First-principles data

ScAu2Zn4 [P42/mnm] by r2SCAN => shortest Au–Zn bond length 2.57 Å, shortest Sc–Au bond length 2.95 Å
Zr6Fe2In [Immm] by r2SCAN => Fe–Fe nearest-neighbor distance 2.45 Å, shortest Zr–Fe bond length 2.61 Å, shortest Fe–In bond length 2.92 Å, shortest Zr–In bond length 2.99 Å
Sr2CuAu4Ga3 [P-4m2] by r2SCAN => shortest Au–Ga bond length 2.56 Å, shortest Cu–Au bond length 2.60 Å, shortest Sr–Cu bond length 3.39 Å
Rb3Bi2NpSe6 [C2/m] by r2SCAN+rVV10 => shortest Np–Se bond length 2.96 Å, shortest Bi–Se bond length 2.97 Å, shortest Rb–Se bond length 3.41 Å
La2Rh4GaGe3 [P-4m2] by r2SCAN => shortest Rh–Ge bond length 2.47 Å, shortest Rh–Ga bond length 2.51 Å, shortest La–Rh bond length 3.25 Å
Sr3Zn2Al [Pnma] by r2SCAN => shortest Zn–Al bond length 2.62 Å, shortest Sr–Zn bond length 3.31 Å, shortest Sr–Al bond length 3.32 Å
SrYMnS4 [P-1] by r2SCAN => shortest Mn–S bond length 2.33 Å, shortest Y–S bond length 2.72 Å, shortest Sr–S bond length 2.91 Å
C11H14N4O9Zn [P-1] by r2SCAN+rVV10 => shortest O–H bond length 0.97 Å, shortest N–H bond length 1.01 Å, shortest C–H bond length 1.08 Å, shortest C–O bond length 1.23 Å, shortest C–N bond length 1.31 Å, C–C nearest-neighbor distance 1.39 Å
Cs2AuF6 [I4/mmm] by r2SCAN => shortest Au–F bond length 1.92 Å, shortest Cs–F bond length 3.19 Å
LaSnBi3 [Pbcm] by r2SCAN+rVV10 => Bi–Bi nearest-neighbor distance 3.21 Å, shortest Sn–Bi bond length 3.28 Å, shortest La–Bi bond length 3.30 Å
C40H24F4N2O8Rh2 [P-1] by r2SCAN+rVV10 => shortest H–C bond length 1.08 Å, shortest C–O bond length 1.27 Å, shortest C–F bond length 1.34 Å, shortest N–C bond length 1.35 Å, C–C nearest-neighbor distance 1.37 Å, shortest Rh–O bond length 2.03 Å
CaNi2Si [R-3m] by r2SCAN => shortest Ni–Si bond length 2.32 Å, shortest Ca–Ni bond length 2.81 Å
PbSn2Br6 [R-3m] by r2SCAN+rVV10 => shortest Sn–Br bond length 3.00 Å, shortest Pb–Br bond length 3.03 Å
MgPt4Ge2 [P42/mnm] by r2SCAN => shortest Pt–Ge bond length 2.44 Å, shortest Mg–Ge bond length 2.90 Å
Li2AgUBr8 [P-1] by r2SCAN+U => shortest Li–Br bond length 2.50 Å, shortest Ag–Br bond length 2.59 Å, shortest U–Br bond length 2.67 Å
La5As4Se [C2/m] by r2SCAN+rVV10 => shortest La–As bond length 3.04 Å, shortest La–Se bond length 3.12 Å